First-principles data

Na2CaMgBr6 (R3) by MS2 (remark: doubtful: it includes the strain energy of another functional's geometry) → ΔE_f -1.84 eV per atom
Sr3NiAl3Ge2 (P-62m, no. 189) by r²SCAN → ΔE_f -0.43 eV per atom
MgSc3In (Cmcm) by r²SCAN → ΔE_f -0.29 eV per atom
MgIr2In (Fm-3m, no. 225) by r2SCAN+SOC (remark: doubtful: it includes the strain energy of another functional's geometry) → ΔE_f -0.29 eV per atom